compound & symmetry & case & functional & adhesion energy per unit area on α-Al2O3(0001) from a machine-learned interatomic potential (MLIP-optimized geometry, no DFT optimization) [J/m^2] & ratio of work of adhesion on sapphire(0001) to work of cohesion (computed and relaxed with a machine-learning potential, not DFT) & interfacial energy with sapphire(0001) (MLIP, on the MLIP-relaxed structure, no DFT relaxation) [J/m^2] \\
\hline
Bi2 Pd1 Sr3 & Pnma, no. 62 & partner: sapphire(0001) & a learned potential, on a structure that it relaxed and DFT didn't & 1.11 & 0.71 & 1.64 \\